Computed values

RPBE on r2SCAN+rVV10 geometries run on one Al atom on free-standing pristine monolayer 1T-ZrS2 (remark: not checked against measurements; may not be converged) finished: activation energy for penetration of the sheet from its lowest-energy site = 2.62 eV
rev-vdW-DF2 on r2SCAN+rVV10 geometries run on lone Nb atom on a substrate-free pristine 1T-SnS2 single layer (remark: not checked against measurements; may not be converged; assumes that the spin changes freely; a lower state that displaces an atom of the sheet isn't counted) finished: activation energy for penetration of the sheet from its lowest-energy site = 1.33 eV
RPBE on r2SCAN+rVV10 geometries run on one Y atom on a free-standing 1H-MoSe2 sheet missing one complete MoSe_6 trigonal prism (remark: not checked against measurements; the empty opening is metastable; leaving the opening costs more) finished: activation energy for penetration of the sheet from its lowest-energy site = 0.35 eV
r2SCAN+rVV10 run on one Ru adatom on free-standing monolayer 1H-MoS2 with three vacant S columns around one ring (remark: not checked against measurements; assumes that the spin changes freely; leaving the opening costs more) finished: activation energy for penetration of the sheet from its lowest-energy site = 1.18 eV